Calculated properties

[r²SCAN+U] rhombohedral Ca₄Fe₁₄O₂₅(101̄4) surface (space group R32, rhombohedral): surface energy = 1.35 J/m²
[r²SCAN+rVV10] hexagonal K₇AsTeS(213̄0) surface (space group P6₃mc, hexagonal) (remark: perhaps lowered by a distortion): surface energy = 0.30 J/m²